DFT results

According to r2SCAN+rVV10, the reaction NH* → N* + H* (decomposition of an adsorbed fragment; the group's H moves to a surface Ge atom that is two bonds from its site) bridging the two atoms of one dimer (Ge and Ge) on otherwise adsorbate-free Ge(001)-(2×1) (2.56 nm² supercell) (remark: other bonds change too; the surface rearranged as it relaxed) has a d(H–Ge) at the TS (bond formed) of 1.68 Å, a TS bond length of the N–H bond that is cleaved of 1.79 Å and a lower-bound estimate of the transition structure's imaginary frequency of 964 cm^-1.